compound, system, functional, remark, result
"amorphous mixed oxide of indium, gallium and zinc in the atomic proportions 1:1:4", "Zn atom (bonded to 4 O; 3.59 Å from the defect) at an O vacancy (charge +2; the missing O was bonded to 1 In, 1 Ga and 1 Zn; nearest metals In at 2.3 Å, Zn at 2.5 Å, Ga at 2.7 Å, In at 3.4 Å and In at 3.5 Å)", HSE06 on r2SCAN geometries, such values missed their lab check; a learned potential made the glass, ⁶⁷Zn NMR quadrupolar coupling parameter C_Q 25.2 MHz
"a-InGaZnO4 (low density, 4.75 g/cc)", "Zn atom (bonded to 4 O; 3.79 Å from the defect) at an O vacancy holding one H (charge -1; as H on metal; the missing O was bonded to 2 In and 1 Ga; nearest metals Ga at 1.9 Å, In at 2.0 Å, In at 2.2 Å, Zn at 3.3 Å and Zn at 3.4 Å)", r2SCAN meta-GGA, "such values missed their lab check; a learned potential made the glass; the structure isn't a minimum in HSE06; metals trap two of the electrons, and in HSE06 such forms are almost never as stable as charge +1", ⁶⁷Zn NMR quadrupolar coupling parameter C_Q -27.4 MHz; EFG asymmetry parameter η 0.65
"amorphous mixed oxide of indium, gallium and zinc in the atomic proportions 1:3:2", "Zn atom (bonded to 4 O; 3.32 Å from the defect) at an O vacancy (charge 0; the missing O was bonded to 1 In and 2 Ga; nearest metals Ga at 1.5 Å, Ga at 1.6 Å, In at 2.7 Å, Zn at 3.3 Å and In at 3.5 Å)", HSE06 on r2SCAN geometries, such values missed their lab check; a learned potential made the glass, ⁶⁷Zn NMR quadrupolar coupling parameter C_Q 12.4 MHz
amorphous In-Zn-O with In:Zn = 1:5, "Zn atom (bonded to 4 O; 3.89 Å from the defect) at an O vacancy (charge +2; the missing O was bonded to 4 Zn; nearest metals Zn at 2.0 Å, Zn at 2.4 Å, Zn at 2.4 Å, Zn at 2.5 Å and Zn at 3.2 Å)", LAK on r2SCAN geometries, such values missed their lab check; a learned potential made the glass; includes a lasting rearrangement of the glass, ⁶⁷Zn NMR quadrupolar coupling parameter C_Q -20.9 MHz